First-principles data

At the DFT (PBEsol) level, Ni2Co7 (Immm) (+2% biaxial strain in the (100) plane, other dimensions held) shows a N(E) within ~0.2 eV of E_F of 1.111 states/eV per atom, a spin polarization ratio near the Fermi energy of -72.16 %, a highest spin moment of any atom of 1.735 Bohr magnetons, an E_strain of 14.04 meV atom⁻¹ and a mean in-plane stress (negative in compression) of 10.24 GPa.
According to DFT (PBEsol), BaCaMn4Bi4 (Pm, no. 6) (remark: not the ground state) has a N(E) within ~0.2 eV of E_F of 0.680 states/eV per atom, a spin polarization ratio near the Fermi energy of -12.86 % and a highest spin moment of any atom of 3.619 Bohr magnetons.
According to HSE12, Sc8Si (I4/mmm) (on the lattice of Hf8Si) has a N(E) within ~0.2 eV of E_F of 1.006 states/eV per atom.
According to r2SCAN+D3(BJ), ZrWV2C4 (C2/m, no. 12) has a N(E) within ~0.2 eV of E_F of 0.404 states/eV per atom.
According to N12, TiSnTaS6 (P3m1, no. 156) (+1% [11-20] uniaxial strain, lateral dimensions fixed) has a N(E) within ~0.2 eV of E_F of 0.333 states/eV per atom.
At the DFT-LDA level, YNi2O6 (P-31m, no. 162) shows a N(E) within ~0.2 eV of E_F of 0.888 states/eV per atom and a highest spin moment of any atom of 0.000 Bohr magnetons.
At the r2SCAN meta-GGA level, Pd2Cu2Sn (C2/m) (+3% biaxial strain in the (001) plane, other dimensions held) shows a N(E) within ~0.2 eV of E_F of 0.387 states/eV per atom, an E_strain of 24.55 meV atom⁻¹ and a mean in-plane stress (negative in compression) of 8.422 GPa.
At the DFT (PBEsol) level, Ti2TaVN2 (P4mm, no. 99) ((100) plane strained biaxially by -1%) shows a N(E) within ~0.2 eV of E_F of 0.471 states/eV per atom, an E_strain of 3.346 meV atom⁻¹ and a mean in-plane stress (negative in compression) of -4.336 GPa.